We ran HSE06 on KTaMoO6 in Pnma and found that its volume per atom is 16.5 Å^3/atom.
When Ti5C4O2 in R-3m is calculated with r2SCAN, the volume per atom is 10.7 Å^3/atom.
When Na8Bi7SbO24 in R3 is calculated with HSE06, the volume per atom is 14.2 Å^3/atom.
We ran r2SCAN+U on Mg$_{8}$Co$_{3}$Mn$_{3}$O$_{16}$ in C2/m, no. 12 and found that its volume per atom is 10.0 Å^3/atom.
When NiCu$_{4}$Sb$_{2}$ in R$\bar{3}$m, no. 166 is calculated with r2SCAN, the volume per atom is 17.8 Å^3/atom.
We ran r2SCAN+D4 on Bi$_{2}$SbTe$_{3}$ in P$\bar{3}$m1, no. 164 and found that its volume per atom is 34.5 Å^3/atom.
We ran r2SCAN+rVV10 on BaIrAl in P4/nmm, no. 129 and found that its volume per atom is 24.8 Å^3/atom.
When Be$_{3}$Ga$_{4}$Si$_{3}$B$_{2}$N$_{12}$ in Pc, no. 7 is calculated with HSE06, the volume per atom is 8.7 Å^3/atom.